DFT results

Formula & Space group & Theory & Result \\
\hline
LaSc2Ga3 & P4/mmm & r2SCAN & La 5d PDOS at EF (states/eV/La atom) 0.56; La 4f PDOS at EF (states/eV/La atom) 0.12; Sc 3d PDOS at EF (states/eV/Sc atom) 0.49; Ga 4s PDOS at EF (states/eV/Ga atom) 0.039; Ga 4p PDOS at EF (states/eV/Ga atom) 0.23 \\
Mg2Rh2As & P4/mbm, #127 & r2SCAN & Rh 4d PDOS at EF (states/eV/Rh atom) 0.59; As 4s PDOS at EF (states/eV/As atom) 0.053; As 4p PDOS at EF (states/eV/As atom) 0.51 \\
TiNbZnIn & Pmmm, #47 & r2SCAN & Ti 3d PDOS at EF (states/eV/Ti atom) 1.04; Nb 4d PDOS at EF (states/eV/Nb atom) 0.76; Zn 3d PDOS at EF (states/eV/Zn atom) 0.011; In 5s PDOS at EF (states/eV/In atom) 0.007; In 5p PDOS at EF (states/eV/In atom) 0.15 \\
La3Ni3Zn & Cmcm, #63 & r2SCAN & La 5d PDOS at EF (states/eV/La atom) 0.89; La 4f PDOS at EF (states/eV/La atom) 0.095; Ni 3d PDOS at EF (states/eV/Ni atom) 0.41; Zn 3d PDOS at EF (states/eV/Zn atom) 0.012 \\